DFT results

1. BaCo2N2, slab cut parallel to the (101) plane, around 8 Å in thickness, indices relative to the ordered structure's axes: WC density of states within about 0.2 eV of the Fermi level 0.501 states/eV per atom
2. CaNiCN, slab cut parallel to the (100) plane, thickness: approx. 9 Å, indexing: ordered cell, substitution: Sr for outermost Ca: rev-vdW-DF2 density of states within about 0.2 eV of the Fermi level 0.478 states/eV per atom
3. D1a WNi4(1 0 1) slab, 11.9 Å thick film: r²SCAN density of states within about 0.2 eV of the Fermi level 0.844 states/eV per atom
4. Zr2PtSi2(1 0 0) slab (space group Immm, #71), 7.6 Å thick film: r²SCAN density of states within about 0.2 eV of the Fermi level 0.685 states/eV per atom
5. MnFeAl4(1 0 1) slab (space group P4/mmm, #123), 5.6 Å thick film: PBEsol+SOC (remark: doubtful) density of states within about 0.2 eV of the Fermi level 0.794 states/eV per atom, largest spin moment on one atom 2.690 μB, largest orbital moment on one atom, in size 0.050 μB
6. CuNb2Se6 (space group C2/m, #12), atomically thin sheet, 2L: HSE06+D3(BJ) density of states within about 0.2 eV of the Fermi level 0.334 states/eV per atom
7. PtNiF2(11-20) slab (space group R-3m, #166), 4.2 Å thick film: r2SCAN+rVV10 density of states within about 0.2 eV of the Fermi level 0.405 states/eV per atom, largest spin moment on one atom 1.733 μB
8. Au2SnSb(10-10) slab (space group R-3m, #166), 11.7 Å thick film: GGA-PBEsol (remark: doubtful) density of states within about 0.2 eV of the Fermi level 0.404 states/eV per atom